Calculations on Nb2MoO6 [C2/m] with r²SCAN+U yield a m_e* along b of 1.4 m0, an electron effective mass at 28° from [101] of 3.3 m0 and an electron effective mass m_e* at 28° from c of 6.1 m0.
With r²SCAN, we obtain for K3Tl3CoO8 [R-3m] an effective mass of conduction electrons within the a–b plane of 0.56 m0 and a m_e*[001] of 2.3 m0.
Calculations on TlH2SCl [Pmma] with r²SCAN+rVV10 yield an effective mass of electrons along the crystallographic a axis of 0.28 m0, a m_e* along b of 0.31 m0 and a m_e*[001] of 0.67 m0.
Calculations on CsKCd2Sb2 [P-3m1] with r²SCAN+rVV10 yield an effective mass of conduction electrons within the a–b plane of 0.040 m0 and a m_e*[001] of 1.2 m0.
Calculations on K3LaNp2Te6 [C2/m] with r²SCAN+rVV10 yield a m_e* along b of 0.39 m0, an electron effective mass at 8° from the a axis of 0.57 m0 and an electron effective mass in a direction tilted 8 degrees from the perpendicular to the ab plane of 0.77 m0.
Calculations on KCdMnCl6 [C2/c] with r²SCAN+U+rVV10 yield a m_e* along b of 6.3 m0 and a CB effective mass m_e* at 27° from the a* direction of 18 m0.
Calculations on MgScON [P4/mmm] with r²SCAN yield an effective mass of conduction electrons within the a–b plane of 0.20 m0 and a m_e*[001] of 6.0 m0.
With r²SCAN, we obtain for BaPbTeO6 [P312] an effective mass of conduction electrons within the a–b plane of 0.44 m0 and a m_e*[001] of 0.74 m0.